trigonal AcAgTeO₆ (space group P312, No. 149) | LAK | E_f: -1.70 eV atom⁻¹
tetragonal RuMn (space group P4/mmm, No. 123) | DFT (PBEsol) | E_f: 0.05 eV atom⁻¹